Computed values

We ran r²SCAN on monoclinic Ca3MoO6 (P21/c, monoclinic) and found that its formation energy per atom is -2.9 eV/atom. When rhombohedral ZnMoF6 (R-3, rhombohedral) is calculated with r2SCAN+U, the formation energy per atom is -2.7 eV/atom. We ran r²SCAN on triclinic Sc4Zr3O12 (P1, triclinic) and found that its formation energy per atom is -3.8 eV/atom. When monoclinic BaSrAs4 (Pm, monoclinic) is calculated with r2SCAN+rVV10, the formation energy per atom is -0.9 eV/atom.